Calculated properties

Mo$_3$Cr$_2$ [#123]; MN12-SX; density of states within about 0.2 eV of the Fermi level 0.231 states/eV per atom
In$_3$S$_4$ [#227], (001) in-plane biaxial strain of +2%; DFT-HSE06; density of states within about 0.4 eV of the Fermi level 0.294 states/eV per atom
La3AuN3 [P4/mmm], +2.25% uniaxial strain along [100], other dimensions held; SOGGA; density of states within about 0.2 eV of the Fermi level 0.268 states/eV per atom; energy relative to the unstrained cell 5.326 meV/atom; uniaxial stress, positive in tension 4.372 GPa
U$_2$Cu$_4$Sb$_5$ [#139]; DFT-PBEsol; net magnetic moment 0.4 μB/atom
CdSnP2 [P-4m2]; DFT-r2SCAN; mean electron effective mass 0.05 m_e; vs experimental value: CdSnP2 (I-42d): electron mass = 0.035 m_e (density-of-states)
In$_4$GaN$_5$ [#82]; DFT-PBEsol (remark: without LO-TO splitting); highest zone-center phonon frequency 599 cm-1
potassium ytterbium diselenide [#194]; PET-OMat-S (machine-learned potential); lowest optical phonon at the zone centre (negative if imaginary) 29.83 cm⁻¹
W6AgSe8 [R-3]; DFT-r2SCAN; density of states within about 0.4 eV of the Fermi level 0.523 states/eV per atom